{"compound": "LaPtPdIn", "space_group": "R3m", "system": "Ag substituting for In, 1 in 8", "method": "GGA-PBEsol", "N(E) within ~0.4 eV of EF [states/eV per atom]": 0.476}
{"compound": "MoCoNi2Si5", "space_group": "Imm2", "system": "(100) surface, 7.6 Å film", "method": "HSE", "remark": "doubtful: it includes the strain energy of another functional's geometry", "surface energy per unit area [J m⁻²]": 1.66}
{"compound": "(10-10) Ca2VIr3 surface", "space_group": "P6_3/mmc", "system": "film 9.5 angstroms in thickness", "method": "r²SCAN+SOC", "remark": "doubtful: it includes the strain energy of another functional's geometry", "surface energy per unit area [J m⁻²]": 1.61}
{"compound": "ScHfZn2", "space_group": "P4/mmm", "method": "SevenNet-l3i5 (machine-learned potential)", "C44 [GPa]": 54.46, "Poisson's ratio (Voigt–Reuss–Hill average)": 0.361, "polycrystalline longitudinal elastic wave velocity vl [km s⁻¹]": 4.104, "polycrystalline shear wave velocity [km s⁻¹]": 1.915, "elastic Debye temperature θD [K]": 243.3}
{"compound": "(001) MgScGa surface", "space_group": "Pnma", "system": "film 8.3 angstroms in thickness", "method": "r²SCAN", "surface energy per unit area [J m⁻²]": 1.39}
{"compound": "SrCa2LaIr", "space_group": "P2/m", "system": "substitutional Rh on the Ir site, 1/6 substitution", "method": "GGA-PBEsol", "substitutional energy [eV]": -0.02}
{"compound": "Al2GeSiO7", "space_group": "Cc", "method": "HSE", "lattice parameter a [Å]": 7.075, "unit-cell parameter b [Å]": 7.694, "lattice parameter c [Å]": 9.553}
{"compound": "(0001) Pd3AuSn2Sb6 surface", "space_group": "R-3", "system": "film 3.8 angstroms in thickness", "method": "GGA-PBEsol", "N(E) within ~0.2 eV of EF [states/eV per atom]": 0.450}
{"compound": "MoVS2Se2", "space_group": "P-6m2", "method": "r²SCAN", "N(E) within ~0.4 eV of EF [states/eV per atom]": 0.303, "spin polarization P close to the Fermi level [%]": -23.01, "maximum spin magnetic moment on a single atom [μ_B]": 1.000}
{"compound": "Ga4Al2AsSb5", "space_group": "P1", "system": "neutral antisite Sb on the Al sublattice (site 2 of 2), periodic cell with 36 atoms", "method": "r²SCAN", "average displacement of first-nearest-neighbor atoms away from the defect site [Å]": 0.264, "maximum displacement of a host atom from its unrelaxed position [Å]": 0.439}
{"compound": "CuInAl4O8", "space_group": "F-43m", "system": "neutral antisite Cu on the Al sublattice, periodic cell with 56 atoms", "method": "GGA-PBEsol", "total magnetization of the cell [μ_B]": 2, "maximum spin magnetic moment on a single atom [μ_B]": 0.528}
{"compound": "Cd3Hg4ZnS8", "space_group": "Pm", "system": "substitutional Ga on the Cd site (site 3 of 3), 1/6 substitution", "method": "r²SCAN", "substitutional energy [eV]": 0.86}